CsRb3Br4F4 [Amm2]
functional: HSE06 hybrid DFT
energy of formation: -1.87 eV/atom

C38-type MnAlGe, substitutional Ga on the Ge site (Ga_{Ge}), substituted fraction x = 1/8
functional: GGA-PBEsol
lattice constant a: 3.834 Å
lattice constant c: 5.879 Å
mean distance from the doped site to its 9 nearest neighbours: 2.595 Å
change in volume per atom: 0.177 %

ZrAgZn2 [P4/mmm], neutral antisite Zr on the Ag sublattice (Zr_{Ag}), vs. pure elements, 32 atoms/cell
functional: PET-MAD-S 1.6 (machine-learned potential)
defect formation energy: 0.01 eV

Cd7Se2Te5 [R3m], substitutional Hg on the Cd site (Hg_{Cd}) (site 4 of 7), substituted fraction x = 1/21
functional: GGA-PBEsol
substitution energy: 0.66 eV

EuCd2Sb2 [P-3m1], (0001) surface, 7.4 Å thick layer
functional: HSE06 hybrid DFT
ionization energy: 4.23 eV

Hf3S3Se2Te, neutral S-on-Se antisite in a sheet, 36-atom cell
functional: AM05
remark: doubtful
ionization energy: 5.60 eV

CaIn2Ge2 [P-3m1]
functional: TM
computed band gap: 0.00 eV

Y2ZrO5 [C2/c], neutral Y interstitial (Y_{i}), 32-atom supercell
functional: r2SCAN+D3(BJ)-ATM
net spin moment of the cell: 1 μB
largest spin moment on one atom: 0.172 μB

ZrGeSeTe3 [Cmc2_1], free-standing 2D crystal, 1L
functional: HSE06+D3
mean distance to the nearest neighbour: 2.625 Å
height between the outermost atoms: 7.635 Å
lattice constant a: 3.926 Å
lattice constant b: 10.29 Å

LuCuO2 [P63/mmc], neutral He interstitial, 32-atom cell, from the pure elements
functional: PET-OMat-S (machine-learned potential)
defect formation energy: 0.48 eV

α-TeO2 [P4_12_12], (100) surface, 12.1 Å thick layer
functional: HSE03
ionization energy: 6.32 eV

HfZr3Pd4Ge4 [Pm]
functional: HSE06 hybrid DFT
computed band gap: 0.00 eV

L12 TiRh3, substitutional Fe on the Ti site (Fe_{Ti}), substituted fraction x = 1/8
functional: r2SCAN meta-GGA
substitution energy: 2.38 eV

delta-Pd2Al3 [P-3m1], substitutional Ge on the Pd site (Ge_{Pd}), 8.33% Ge doping
functional: r2SCAN+D3(BJ)-ATM
density of states within about 0.4 eV of the Fermi level: 0.190 states/eV per atom

Na2LaO6I [R-3]
functional: GGA-PBEsol
lattice constant a: 5.822 Å
lattice constant c: 14.14 Å

Ti4MnSe8 [I-4m2], neutral H interstitial, 26-atom cell
functional: HISS
net spin moment of the cell: 13 μB
largest spin moment on one atom: 4.417 μB